At the r2SCAN meta-GGA level, orthorhombic zirconium(IV) nitride (Zr3N4) [Cmcm] shows a calculated density of 6.38 g cm⁻³ and an atomisation energy per atom of 6.95 eV/atom. When Zr3N4 (cubic (c-Zr3N4), I-43d) is measured, the density is 7.15 g/cm³.